Calculated properties

Calculations on Li substituting for Zn (14-fold site) in NbCu2Zn3 (P4/mmm) (1 in 12) with PBEsol (remark: doubtful) yield a ΔE_sub of 0.04 eV.